crystal	case	functional	remark	harmonic frequency [cm-1]
alpha-cristobalite SiO2 (101) surface carrying 4.9 × 10¹⁴ single silanols/cm²	band of the C-C stretch of CH bonded to two C and Ru (the lower in wavenumber of 2 such; one mode per cell) at the reacting site before the step O-Ru(C5H5)(CO)2* + H2O → O-Ru(OH)(CO)2* + CpH (earlier: RuCpEt(CO)2 binds at O-H and loses Et as C2H6), 1.6 nm² per periodic cell	DFT (PBEsol)	such values missed their lab check in r2SCAN+rVV10	1115